First-principles data

Q: What does HSE06 hybrid DFT give for interstitial Rh in 4H-SiC (P63mc) (4H polytype, charge +1, spin 1, about C3v symmetry, nucleus: C with 4 Si at 1.85 to 2.04 Å and 1 Rh at 2.19 Å, 2.19 Å from the atom with the most spin, mean of 3 alike) (remark: the ground state is unsure)?
A: The isotropic ¹³C hyperfine coupling constant is 15.5 MHz, the b(¹³C) (where A∥ = a + 2b) is 2.88 MHz, the site spin magnetisation (Voronoi-cell integration) is 0.043 electrons, the integrated s spin density inside the atomic PAW sphere is 0.005 electrons and the local p-channel spin population (PAW-sphere projection) is 0.017 electrons.